WO3 [Pm-3m]
functional: HSE06@PBE
theoretical widest band gap in the vicinity of the Fermi level: 2.133 eV
theoretical HOMO-LUMO gap: 2.133 eV
measured: WO3 (P21/c): band gap 2.8 eV (approximate)